Calculated properties

Crystal	Case	Method	Remark	Result
otherwise H-terminated Si(110)	band of the Si-H stretch of SiH bonded to three Si (one mode per cell) at the reacting site after the step SiH2Cl2(g) → SiHCl2* + H* (at two bonded surface atoms (bare Ge and bare Ge)), supercell cross-section 1.3 nm²	rev-vdW-DF2	the product may have lower forms	vibrational frequency in the harmonic approximation 2091 cm^-1
bare β-Si3N4(0001)	band of the N-C stretch of CH3 bonded to N (mixed with the rock of CH3 bonded to C; the higher in wavenumber of 2 such; one mode per cell) at the reacting site after the step Hf(NEtMe)4 → Hf(NEtMe)3* + NEtMe*, 1.5 nm² cell	r2SCAN+rVV10	such values missed their lab check in r2SCAN+rVV10; the product may have lower forms	vibrational frequency in the harmonic approximation 1035 cm^-1; harmonic frequency with H replaced by D 866 cm^-1